Calculated properties

| Crystal | Symmetry | System | Theory | Remark | Result |
|---|---|---|---|---|---|
| MnRh₆Co | P6̄m2 | -1.2% uniaxial deformation along [11̄00] | PBE | - | average Poisson strain 0.325 % |
| LiCuMn₄S₈ | F4̄3m | lattice parameters set to LiCuTi₄S₈ values | PBE | - | magnetic moment per atom 0.8 μB per atom |
| ordered CdS₀.₅Se₀.₅ | P3m1 | +1.5% axial strain along [0001] at fixed cross-section | Stillinger-Weber (force field) | - | lowest zone-centre optic mode frequency (negative when imaginary) 83.84 1/cm |
| NaAg₂PS₄ | P4̄2c | - | r2SCAN | - | hole effective mass (harmonic mean over directions) 1.053 m₀ |
| MgCuO₃ | R3̄ | - | PBE | - | V/N 10 Å³ per atom |
| GeWO₅ | I4mm | P = 4 GPa | PBE | - | volume strain ε_V -2.975 % |
| ordered Sn₀.₂₅Si₀.₇₅O₂ | P3 | - | PBE | - | theoretical direct band gap 3.343 eV |
| In₃Cu₅O₄ | Pm | - | SCAN | doubtful: it includes the strain energy of another functional's geometry | formation enthalpy -0.5 eV/atom |